Simulation summary

| compound | case | theory | remark | Nb height above the topmost atoms of the clean surface [angstrom] | distance of Nb from the ideal lattice position [angstrom] | shortest Nb–Si distance [angstrom] | net Bader charge of Nb [e] | largest host-lattice atomic displacement u_max [angstrom] |
|---|---|---|---|---|---|---|---|---|
| Nb in place of one Ti atom 1.3 Å below the Si-terminated C49-TiSi2(021) surface | axes a < c < b | rev-vdW-DF2 | the real surface would probably be partly covered by its own adatoms | -1.32 | 0.03 | 2.57 | 0.82 | 0.04 |